Formula; Symmetry; System; Method; Remark; Result
In2Al3AsP4; R3m; -; DFT-PBEsol; without LO-TO splitting; top zone-centre optical mode 453 cm⁻¹
monoclinic Al1 As2 Ga2 In1 N2; Pm, #6; +1.5% isotropic strain within the (001) plane; MVS; -; calculated Eg^dir 0.864 eV
tetragonal O4 Pt1 Se1; I-4, #82; -; M06-SX; -; calculated band gap 3.47 eV
tetragonal Ca2 S1 Te1; P4/mmm, #123; -; WC; -; mean atomic volume 27.2 Å^3/atom
tetragonal Mn2 V1; I4/mmm, #139; -; DFT-HSE06; without LO-TO splitting; top zone-centre optical mode 388 cm⁻¹
rhombohedral Li1 Lu1 S1 Se1; R-3m, #166; -; DFT-HSE06; -; calculated band gap 3.01 eV
M'-type gadolinium tantalate; -; biaxially strained by +2% in the (001) plane, cell otherwise fixed; DFT-PBEsol; without LO-TO splitting; top zone-centre optical mode 768 cm⁻¹
rhombohedral Al1 As4 In3; R3m, #160; +0.8% axial strain in the [11-20] direction; DFT-PBEsol; -; mean atomic volume 26.9 Å^3/atom